DFT results

With ωB97X-D3(BJ), we obtain for the transition state of the gas-phase protolysis ScCp3 + N2H4 → Sc(NH2NH)Cp2 + CpH (singlet path, step 1 of 2) a length of the Sc–C bond that is cleaved in the reaction of 3.86 Å, a bond order (Mayer) of the Sc–C bond broken on going from reactants to products of 0.12, a length of the H–N bond that is cleaved in the reaction of 1.04 Å, a bond order (Mayer) of the H–N bond broken on going from reactants to products of 0.86, a r_Sc–N (bond formed during the reaction) of 2.13 Å and a Mayer bond order of the Sc–N bond formed in the reaction of 0.96.